DFT results

With DFT (r2SCAN), we obtain for Co at the Σ7 symmetric tilt grain boundary with [0001] tilt axis and (21-30) boundary plane in hcp Ru (most stable site, solute coverage of 1 atom per 0.61 nm²) a shortest Co-Ru distance from the solute of 2.34 Å, a Bader charge of the Co solute of 0.18 e, a Hirshfeld magnetic moment of the Co solute of 1.69 μB and a Voronoi volume of the Co solute of 13.4 Å³.